Simulation summary

When the random-alloy phase of Ta$_{0.5}$V$_{0.5}$Si$_{2}$ (space group P6$_{2}$22) is calculated with r²SCAN, the mean nearest neighbour distances (Ta–Si) is 2.66 Å and the mean nearest neighbour distances (V–Si) is 2.61 Å.

When interstitial chlorine in Si (elemental silicon) is calculated with r2SCAN with HSE06 band edges, the transition level above valence band (+1/0) is 1.12 eV and the transition level below conduction band (+1/0) is 0.03 eV.

When the Rb$_{2}$Mn$_{3}$O$_{4}$ (010) surface (space group C2/c) (terminated by 2 Rb (out of Rb$_{2}$Mn$_{2}$O$_{2}$), with 2 O, Mn$_{2}$O$_{2}$ (out of Rb$_{2}$Mn$_{2}$O$_{2}$) and Mn beneath) is calculated with r2SCAN+U (remark: The ionisation energy lies outside the usual range, so it may be wrong), the outer atoms move out from slab middle (Rb) is -0.05 Å.

When Ag2SnTe3 (space group Imm2) is calculated with r2SCAN+rVV10, the states at Fermi level with spin-orbit coupling is 0.09 per eV per atom.